| formula | space group | case | theory | remark | result |
|---|---|---|---|---|---|
| Fe3 Ni5 Pt2 | P4/mmm | Al_Ni (site 2 of 3), dopant: Al, 20% | PBEsol | - | electronic density of states near the Fermi level (within about 0.4 eV) 0.983 states/eV per atom; spin polarization around the Fermi energy -44.80 %; cell spin magnetic moment 10.39 μ_B; largest on-site spin moment 2.760 μ_B |
| Mg9In2Sn | P4/mmm | Ag substituting for Mg (site 1 of 4), 1 in 36 | r2SCAN | - | mean distance between the dopant and its 12 nearest neighbours 3.112 Å; per-atom volume change ΔV/V_0 -0.619 % |
| B6 Yb1 (1 1 0) | Pm-3m | d_slab = 11.6 Å | PET-OMat-S (machine-learned potential) | - | specific surface energy 2.34 J/m2 |
| Li3Tl | Fm-3m | Ge substituting for Tl, 1 in 8 | r2SCAN | - | electronic density of states near the Fermi level (within about 0.4 eV) 0.356 states/eV per atom |
| Ag3Cu7 | Pmmm | (110) surface, 4.0 Å film | PBEsol | doubtful: the cells may differ in a second way, such as a distortion that only some of them made, so their differences needn't come from the stated change | work function Φ 4.62 eV |
| rhombohedral Sb2Te3 | - | Ni_Sb, 1 out of 14 | BEEF-vdW | doubtful: it includes the strain energy of another functional's geometry | substitution energy E_sub 0.93 eV |
| F6 Ir1 K1 (11-20) | R-3m | d_slab = 3.8 Å | LDA | doubtful: it includes the strain energy of another functional's geometry | specific surface energy 0.19 J/m2 |
| Al3BN2P2 | P-4m2 | neutral B vacancy, 64-atom cell, from the pure elements | HSE06 | doubtful: it includes the strain energy of another functional's geometry | defect formation energy 3.36 eV |
| Pd1 Pt1 Se2 Te2 | Pc | - | optPBE-vdW | doubtful: it includes the strain energy of another functional's geometry | formation energy from the elements -0.22 eV/atom |
| triclinic CuWO4 | P-1 | Ti_Cu, 1 out of 4 | PBEsol | not the ground state | unit-cell edge length a 4.632 Å; length of lattice vector b 4.900 Å; cell parameter along the c axis 5.736 Å; mean distance between the dopant and its 4 nearest neighbours 1.923 Å; per-atom volume change ΔV/V_0 -1.897 % |
| MgNi | P63/mmc | (10-10) surface, 4.3 Å film | PBEsol+DMFT | - | maximum PM-phase persistent d-shell moment 0.180 μ_B; max. instantaneous d moment 0.890 μ_B; quasiparticle mass enhancement factor m*/m_b 1.520 |
| Mn2Ag2AlS6 | - | (010) film, about 10 Å thick (on the ordered crystal's own axes), with Se for the outermost S | HSE06 | - | largest on-site spin moment 3.344 μ_B |
| Ca4PdAg | P4/mcc | - | LDA | - | electronic density of states near the Fermi level (within about 0.4 eV) 0.759 states/eV per atom |
| Al1 Bi1 Te3 | P21/m | - | r2SCAN+D3(BJ)-ATM | - | direction-averaged hole mass m_h (harmonic mean) 0.614 mₑ |
| IrNi2 | I4/mmm | (001) surface, 20.6 Å film | rev-vdW-DF2 | - | electronic density of states near the Fermi level (within about 0.2 eV) 1.720 states/eV per atom |
| Nb1 W1 | Cmmm | - | HSE06 | - | calculated VBM–CBM gap 0.00 eV |
| Fe1 Ir2 Pt1 | I-4m2 | - | PET-OMat-S (machine-learned potential) | - | formation energy from the elements -0.05 eV/atom |
| scheelite CaWO4 | - | Sc_Ca, 1 out of 8 | HSE06 | - | calculated widest band gap in the vicinity of the Fermi level 4.585 eV; calculated energy of the lowest unoccupied state relative to the highest occupied state 0.000 eV; cell spin magnetic moment 1 μ_B; largest on-site spin moment 0.200 μ_B |
| Hf1 Ir4 Zn2 Zr1 | P4/mmm | Ti_Zr, 1 out of 4 | HSE06 | - | substitution energy E_sub -0.15 eV |
| As2 Ga3 N1 | C2221 | neutral Va_As (site 2 of 2), 24-atom host supercell, chemical potentials taken from the elemental phases | r2SCAN+D4 | doubtful: it includes the strain energy of another functional's geometry | defect formation energy 2.84 eV |
| Mn1 Mo1 V2 (1 1 0) | F-43m | d_slab = 6.2 Å | HSE06 | - | electronic density of states near the Fermi level (within about 0.2 eV) 0.768 states/eV per atom |
| Ag1 Cu1 | P4mm | Li_Ag (site 2 of 5), 1 out of 20 | PET-OMat-S (machine-learned potential) | - | substitution energy E_sub -0.53 eV |
| Al3 In2 P5 | I-4m2 | neutral Va_P (next to 2 Al and 2 In), 30-atom host supercell, chemical potentials taken from the elemental phases | AM05 | doubtful: it includes the strain energy of another functional's geometry | defect formation energy 3.27 eV |
| ZnIn6GeN8 | Pm | Al substituting for In (site 6 of 6), 1 in 12 | HSE06 | - | calculated widest band gap in the vicinity of the Fermi level 1.056 eV; calculated energy of the lowest unoccupied state relative to the highest occupied state 1.056 eV |